| crystal | case | functional | remark | Et − Ev (+3/+2), a-Al2O3 [eV] |
|---|---|---|---|---|
| an O vacancy with added N near the interface of amorphous Al2O3 on amorphous SiO2 | 1.2 Å into the amorphous Al2O3 from interface 1 | r2SCAN | one site in one model; one charge is only metastable; the glass itself may hold the carrier; includes a wider rearrangement of the stack; the same calculation in HSE06 missed its lab check | -0.79 |